DFT results

Calculations on the Co_Si defect in zinc-blende Ge0.5Si0.5 (ordered approximant, zero net defect charge, unpaired electrons: 1) with r2SCAN (remark: rough, as its electronic state depends on the k-points) yield an off-centre shift of cobalt relative to the lattice site of 0.02 Å.